{"formula": "aluminium arsenite", "sg": "No. 148", "xc": "PBE0", "calculated band gap [eV]": 6.29}
{"formula": "MgGaAlTe4", "sg": "No. 82", "xc": "a calculation of effective masses (r2SCAN on HSE06's structure, without spin-orbit coupling)", "distance from the electrons' edge to the other spin's [eV]": 0.00, "electrons' distance to the next band at their edge [eV]": 0.99, "holes' least distance to the next band, among the states near their edge [eV]": 0.00, "hole mass in the lightest direction [mₑ]": 0.91, "hole mass in the heaviest direction [mₑ]": 1.08, "distance from the holes' edge to the other spin's [eV]": 0.00}
{"formula": "magnesiochromite (magnesium chromite)", "xc": "r2SCAN+U", "formation energy [eV per atom]": -2.62, "expt.": "formation enthalpy = -1783.6 kJ/mol, or -2.6408 eV/atom (picrochromite, 298.15 K)"}
{"formula": "dipalladium silicide", "sg": "No. 189", "xc": "DFT (r2SCAN)", "spin polarisation of the current, negative for the minority spin [%]": 0.00, "lowest plasma frequency of any direction [eV]": 4.19, "highest plasma frequency of any direction [eV]": 4.94, "resistivity times mean free path [10⁻¹⁶ Ω m²]": 18.9, "resistivity times mean free path, along the best axis [10⁻¹⁶ Ω m²]": 14.7, "resistivity times mean free path, along the worst axis [10⁻¹⁶ Ω m²]": 22.0}
{"formula": "Sr3In2P4", "sg": "Pnnm", "xc": "DD-r2SCANH with spin-orbit coupling", "excess of the least direct gap over the band gap by DD-r2SCANH [eV]": 0.00}
{"formula": "La4MgTi3O12", "sg": "No. 2", "xc": "DFT (r2SCAN)", "least plasma energy over polarisations [eV]": 0.64, "ratio of the second-greatest to the greatest of the three principal plasma energies": 0.74, "share of sunlight that a flat surface absorbs [%]": 84, "transmittance of daylight through a film 10 nm thick [%]": 87, "plasmonic quality −ε1/ε2 at 633 nm": 0.00, "reflectance at 633 nm [%]": 15}
{"formula": "BaAgIn4", "sg": "No. 63", "xc": "DFT (PBEsol)", "shear modulus [GPa]": 23, "Young's modulus [GPa]": 59}
{"formula": "MgZnTeS", "sg": "No. 160", "xc": "r2SCAN+rVV10", "volume [Å³ per atom]": 25.5}